HSE06+D3(BJ) run on interstitial hydrogen near the interface between amorphous Al2O3 and monolayer WSe2, host a-Al2O3, depth from interface 1: 4.8 Å, bonded neighbors: 1 O at q = +1, 2 Al at q = -1 (remark: one site in one model; includes a wider rearrangement of the stack; its depth differs with its charge; this method missed its lab check) finished: (+1/-1) charge transition level above the VBM of monolayer WSe2 = 1.56 eV, ε(+1/-1) below the CBM of monolayer WSe2 = 0.19 eV, defect level (+1/-1) above E_V of a-Al2O3 = 3.88 eV, (+1/-1) charge transition level below the CBM of amorphous Al2O3 = 1.55 eV